1. Ti2Te in I4/mmm, (100) surface, 8.7 Å film: HISS (remark: doubtful: it includes the strain energy of another functional's geometry) surface energy 1.43 J/m²
2. TaNb₁₀ (001) in C2/m, 14.1 Å slab: HSE12s (remark: doubtful: it includes the strain energy of another functional's geometry) surface energy 2.45 J/m²
3. Ti₃ZnAl (110) in Cmcm, 7.6 Å slab: MS-PBEl (remark: doubtful: it includes the strain energy of another functional's geometry) surface energy 2.00 J/m²
4. NpBr₃ (0001) in P6₃/m, 4.4 Å slab: PBEsol+SOC surface energy 0.12 J/m²
5. Nb8Co in I4/mmm, (100) surface, 4.8 Å film: HISS (remark: doubtful: it includes the strain energy of another functional's geometry) surface energy 2.38 J/m²
6. HgSb₂ (110) in I4₁/amd, 6.2 Å slab: rMS-RPBEl (remark: doubtful: it includes the strain energy of another functional's geometry) surface energy 0.47 J/m²
7. SrRhNiSb₂ (100) in P4/nmm, 8.9 Å slab: MACE-MPA-0 (machine-learned potential) surface energy 0.71 J/m²
8. CsGaSe2 in C2/c, (100) surface, 10.5 Å film: LDA (remark: doubtful: it includes the strain energy of another functional's geometry) surface energy 0.24 J/m²
9. Rh₈Pd (110) in I4/mmm, 11.4 Å slab: r2SCAN+rVV10 (remark: doubtful: it includes the strain energy of another functional's geometry) surface energy 3.05 J/m²
10. Ti4AlSnC2 in P-6m2, (11-20) surface, 6.2 Å film: PBEsol surface energy 2.48 J/m²
11. Y₂ScCu₃ (101) in P4/mmm, 12.7 Å slab: SG4 (remark: doubtful: it includes the strain energy of another functional's geometry) surface energy 1.61 J/m²
12. ZrMoN (100) in P4/nmm, 6.4 Å slab: PBEsol surface energy 3.16 J/m²
13. PtCu3 in Pm-3m, (111) surface, 10.6 Å film: PBEsol surface energy 1.74 J/m²
14. Pd2Ag2Al in I4/mmm, (110) surface, 4.1 Å film: HSEsol (remark: doubtful: it includes the strain energy of another functional's geometry) surface energy 1.38 J/m²
15. CaMg₅Pt₆ (010) in Cmmm, 19.1 Å slab: PET-MAD-S 1.6 (machine-learned potential) surface energy 1.48 J/m²
16. In₅Sn₆ (100) in C2/m, 9.1 Å slab: r2SCAN surface energy 0.44 J/m²
17. MnAlSi (110) in I4mm, 10.6 Å slab: PET-OMat-S (machine-learned potential) surface energy 1.71 J/m²
18. BaTeS₃ (001) in Pnma, 16.5 Å slab: PET-MAD-S 1.6 (machine-learned potential) surface energy 0.31 J/m²
19. HfCoPt2 in I4/mmm, (100) surface, 3.9 Å film: PET-OMat-S (machine-learned potential) surface energy 2.02 J/m²
20. AuAl (0001) in P6₃/mcm, 9.5 Å slab: LDA (remark: doubtful: it includes the strain energy of another functional's geometry) surface energy 1.16 J/m²
21. PdZrAs₂ (100) in P4/nmm, 13.5 Å slab: PET-OMAD-S (machine-learned potential) surface energy 1.32 J/m²
22. Ti₃Nb₂Ru₅ (110) in P2/m, 11.2 Å slab: optB88-vdW (remark: doubtful: it includes the strain energy of another functional's geometry) surface energy 2.70 J/m²
23. Mg4Rh3Cu in I4/mmm, (100) surface, 4.4 Å film: r2SCAN surface energy 1.45 J/m²
24. Ti₄Mo (001) in P2₁/m, 8.0 Å slab: r2SCAN surface energy 1.73 J/m²
25. Ti6AuGa5 in Immm, (001) surface, 17.7 Å film: HSE06 (remark: doubtful: it includes the strain energy of another functional's geometry) surface energy 1.74 J/m²
26. FeNiSe₄ (010) in P2₁/c, 11.6 Å slab: HSE06 (remark: doubtful: it includes the strain energy of another functional's geometry) surface energy 0.53 J/m²
27. Mn₂CoNi (100) in I4̄m2, 3.5 Å slab: PET-OMat-S (machine-learned potential) surface energy 2.03 J/m²
28. MgS in P42/mnm, (100) surface, 10.2 Å film: PBEsol surface energy 0.43 J/m²
29. CsCo2P2 in I4/mmm, (100) surface, 5.5 Å film: PBEsol surface energy 1.20 J/m²
30. L12 Fe3Ni in Pm-3m, (111) surface, 8.0 Å film: optB86b-vdW (remark: doubtful: it includes the strain energy of another functional's geometry) surface energy 2.60 J/m²
31. GaAl₃As₂Sb₂ (112̄0) in P3m1, 8.3 Å slab: MS1 (remark: doubtful: it includes the strain energy of another functional's geometry) surface energy 0.54 J/m²
32. Ag₆InAl (112̄0) in R3̄, 7.6 Å slab: LDA (remark: doubtful: it includes the strain energy of another functional's geometry) surface energy 1.11 J/m²